Simulation summary

r²SCAN gives triclinic CuMoO3 [P-1] a volume of 12.8 Å³ per atom. r2SCAN+rVV10 predicts that ZrVSbO7 [P21/c] has a magnetic moment of 0.00 μB per atom. r2SCAN+U gives orthorhombic NiMnO3 [Pnna] a density of 5.26 g/cm³ and an energy above competing phases of 117 meV/atom. r2SCAN+rVV10 predicts that monoclinic Na2MgSc2Te5 [C2/m] has a magnetic moment of 0.00 μB per atom. r²SCAN gives tetragonal Sr2ZnSeO6 [I4/m] a computed least direct gap of 1.05 eV. r²SCAN gives tetragonal Mn3NiCu2 [P42/mmc] (remark: not an altermagnet) a spin polarisation of a current along its best direction of 0.00 %, a largest altermagnetic splitting of 0.00 eV and a mean altermagnetic splitting of 0.000 eV. r²SCAN predicts that orthorhombic Zr3N [Cmmm] has a magnetic moment of 0.00 μB per atom. r2SCAN+rVV10 predicts that Sr2AgCdSnBi [P3m1] has a volume of 28.7 Å³ per atom. PET-MAD, harmonic, on a structure that the potential relaxed and DFT didn't gives trigonal Ti2(CN2)N2 [P-3m1] a lowest optical phonon at Γ (negative if imaginary) by a learned potential of 165 cm⁻¹, a highest phonon at Γ without the LO shift by a learned potential of 2047 cm⁻¹, a lowest phonon among the waves that double the cell (negative if imaginary) by a learned potential of 35 cm⁻¹, a most imaginary phonon (negative, or 0 if there is none) by a learned potential of 0 cm⁻¹, a top of the phonon spectrum by a learned potential of 2171 cm⁻¹ and a mean phonon frequency by a learned potential of 521 cm⁻¹. r²SCAN predicts that tetragonal Cu5Co4Se8 [P-4m2] has a volume of 19.8 Å³ per atom. r2SCAN+U+rVV10 gives Ni3SnO5 [C2] a largest atomic moment of 1.67 μB, a magnetisation of 0.00 T and a lead of parallel spins over the best other order of -42 meV per magnetic atom. r²SCAN predicts that Be8SiC5 [I-4m2] has a volume of 7.2 Å³ per atom. r²SCAN predicts that tetragonal HfCu2 [I4/mmm] (spin polarization neglected) has a volume of 14.8 Å³ per atom. r2SCAN+rVV10 predicts that ZnSO3·5H2O [P1] has a bulk modulus of 38 GPa. r2SCAN with spin-orbit coupling in second variation gives ThFeCo3Ir [P-6m2] an orbital moment of the most magnetic atom in r2SCAN of 0.047 μB. r²SCAN gives tetragonal TaGaC [P4/nmm] a magnetic moment of 0.00 μB per atom. PBEsol+DMFT at 600 K, paramagnetic gives RuOs2O6 [Pbcn] a mass enhancement by DMFT of 1.09, an electronic heat capacity coefficient γ by DMFT, per formula unit of 9.8 mJ/(mol K²), a largest instantaneous local moment along one axis by DMFT of 1.36 μB, a paramagnet's largest lasting local moment along one axis by DMFT of 0.18 μB and a paramagnet's gap by DMFT of 0.0 eV. r²SCAN gives MnFe3B2 [Amm2] a density of 7.18 g/cm³, an energy above competing phases of 32 meV/atom, a cohesive energy of 5.18 eV/atom and a states at Fermi level of 0.33 per eV per atom. r²SCAN predicts that monoclinic Cu2TiO5 [C2/c] has a largest atomic moment of 0.91 μB, a magnetisation of 0.00 T and a lead of parallel spins over the best other order of -32 meV per magnetic atom. r2SCAN+rVV10 gives cubic ScPtAs [F-43m] a formation energy of -1.24 eV per atom. r2SCAN+rVV10 predicts that monoclinic K2Ag4S3 [C2/m] has a bulk modulus of 42 GPa. r²SCAN gives triclinic YZr4O9 [P1] a shear modulus of 77 GPa and a Young's modulus of 204 GPa. SCAN gives orthorhombic SrSiN2 [Cmce] a density of 4.38 g/cm³. HSE predicts that MgBe4O5 [R3m] has a computed band gap of 6.20 eV.